* BeCrSnF6 in P1: r2SCAN+U+rVV10 shifted to the HSE06 gap zero-frequency electronic refractive index 1.59, high-frequency dielectric constant ε_∞ 2.52, RI at 589 nm 1.61, long-wavelength refractive-index anisotropy 0.033, Δn at 589 nm 0.043, Abbe value 38
* Cs2KAt3 in P-3m1: r2SCAN shifted to the HSE06 gap with spin–orbit coupling zero-frequency electronic refractive index 1.82, high-frequency dielectric constant ε_∞ 3.31, RI at 589 nm 1.89, long-wavelength refractive-index anisotropy 0.007, Δn at 589 nm 0.008, Abbe value 14